Simulation summary

RPBE predicts that N at the Cu Σ11 (113) symmetric tilt GB with [1-10] tilt axis (fcc) (one segregated atom for every 0.85 nm² of boundary) (remark: the same calculation in r2SCAN missed its lab check) has a segregation energy from an interstitial site in bulk Cu (negative if bound) (most stable site) of -0.44 eV.